amorphous In-Ga oxide (In:Ga = 1:5), Ga atom (bonded to 4 O; 3.50 Å from the defect) at interstitial H (charge -1; as a hydroxyl; nearest metals Ga at 2.2 Å, In at 2.6 Å, Ga at 2.8 Å, Ga at 2.8 Å and Ga at 3.1 Å); r2SCAN (remark: such values missed their lab check; a learned potential made the glass; metals trap two of the electrons, and in HSE06 such forms are almost never as stable as charge +1; includes a lasting rearrangement of the glass); ⁷¹Ga C_Q: 21.0 MHz; electric field gradient asymmetry parameter: 0.28